SrMg$_{2}$BiSb (space group Cmcm) | r²SCAN+rVV10 (remark: doubtful: it includes the strain energy of another functional's geometry) | energy of mixing from SrMg2Bi2 and SrMg2Sb2 in the I4/mmm structure 0.937 meV/atom
Sr$_{2}$Mg$_{4}$BiSb$_{3}$ (space group Amm2) | DFT (PBEsol) (remark: doubtful: the cell and its end members may not have kept one structure) | energy of mixing from SrMg2Bi2 and SrMg2Sb2 in the I4/mmm structure 0.893 meV/atom
Sr$_{2}$Mg$_{4}$Bi$_{3}$Sb (space group Amm2) | r²SCAN+rVV10 (remark: doubtful: it includes the strain energy of another functional's geometry) | energy of mixing from SrMg2Bi2 and SrMg2Sb2 in the I4/mmm structure 0.751 meV/atom